First-principles data

- SrAg8Zn4 in I4/mmm: r2SCAN average QTAIM atomic volume of Sr 18.2 Å^3, average QTAIM atomic volume of Ag 19.5 Å^3, average QTAIM atomic volume of Zn 14.4 Å^3
- InSb2S4I in C2/m: r²SCAN+rVV10 S 3p orbital occupancy per atom 4.6, occupied S 3p band center relative to the valence band maximum -3.06 eV, I 5p orbital occupancy per atom 5.4, occupied I 5p band center relative to the valence band maximum -1.36 eV
- La10Sn3P3 in P-62m: r2SCAN plasma frequency 1.32 eV, root mean square (RMS) electron velocity on the Fermi surface 1.59 ×10⁵ m/s, bulk resistivity × electron mean free path 51.9 ×10⁻¹⁶ Ω m², lowest free-carrier plasma energy 1.30 eV, plasma frequency along the direction where it is highest 1.33 eV, product of resistivity and electron mean free path along the most favourable axis 49.1 ×10⁻¹⁶ Ω m²
- Sr6ZnIn5 in Cmmm: r2SCAN real dielectric function ε_1(633 nm) -6.9, imaginary part of the dielectric function at 633 nm 11